DFT results

r²SCAN predicts that Lu2Ni2GaGe3 (Amm2) has a density of 9.27 g/cm³, an energy above competing phases of 10 meV/atom, a cohesive energy of 4.72 eV/atom and a states at Fermi level of 0.31 per eV per atom. r2SCAN+U gives Cr8Hf7WF48 (I4/mmm, no. 139) a density of 4.15 g/cm³ and an energy above competing phases of 76 meV/atom. r2SCAN+rVV10 predicts that CsRbSe (P4/nmm) has a density of 3.99 g/cm³, an energy above competing phases of 33 meV/atom and a cohesive energy of 2.72 eV/atom. r²SCAN predicts that Pd3Ag2 (R-3m, no. 166) has a density of 11.27 g/cm³, an energy above competing phases of 37 meV/atom, a cohesive energy of 3.63 eV/atom and a states at Fermi level of 0.72 per eV per atom.